First-principles data

vacuum-separated ZrO$_{2}$ (111) slab containing 6 cation planes and constructed from the non-centrosymmetric orthorhombic structure (space group Pca2_1), polar axis c, with 1 × (OH⁻ added on the positive face and H⁺ added on the negative face), doped with 2 Al for Zr and 1 O vacancy per 46 Å² cell, dopants in the middle layers
functional: r2SCAN on r2SCAN+rVV10 geometries
remark: not checked against measurements
dissolution energy of α-Al₂O₃ in the host, with monoclinic ZrO$_{2}$ expelled: 1.240 eV per Al